Calculated properties

BaMg3Sn2 (#12) / r²SCAN / intensity reflection coefficient at 450 nm 55 % / intensity reflection coefficient at 550 nm 54 % / intensity reflection coefficient at 633 nm 54 % / intensity reflection coefficient at 650 nm 53 %
Zr2Au2Ga3 (#63) / r²SCAN / intensity reflection coefficient at 450 nm 57 % / intensity reflection coefficient at 550 nm 58 % / intensity reflection coefficient at 633 nm 58 % / intensity reflection coefficient at 650 nm 57 %
In2Sn (#12) / r²SCAN / intensity reflection coefficient at 450 nm 85 % / intensity reflection coefficient at 550 nm 86 % / intensity reflection coefficient at 633 nm 85 % / intensity reflection coefficient at 650 nm 84 %
Zr4BiSbAs2 (#187) / r²SCAN / intensity reflection coefficient at 450 nm 48 % / intensity reflection coefficient at 550 nm 46 % / intensity reflection coefficient at 633 nm 47 % / intensity reflection coefficient at 650 nm 47 %
Ca2PdAuAs2 (#187) / r²SCAN / intensity reflection coefficient at 450 nm 39 % / intensity reflection coefficient at 550 nm 41 % / intensity reflection coefficient at 633 nm 37 % / intensity reflection coefficient at 650 nm 36 %
LaCu2Al4Si (Pmm2) / r²SCAN / intensity reflection coefficient at 450 nm 58 % / intensity reflection coefficient at 550 nm 56 % / intensity reflection coefficient at 633 nm 55 % / intensity reflection coefficient at 650 nm 56 %
BaMgAs2 (#42) / r²SCAN+rVV10 / intensity reflection coefficient at 450 nm 32 % / intensity reflection coefficient at 550 nm 27 % / intensity reflection coefficient at 633 nm 30 % / intensity reflection coefficient at 650 nm 31 %
Mg6NiPt5 (Cmmm) / r²SCAN / intensity reflection coefficient at 450 nm 60 % / intensity reflection coefficient at 550 nm 63 % / intensity reflection coefficient at 633 nm 65 % / intensity reflection coefficient at 650 nm 65 %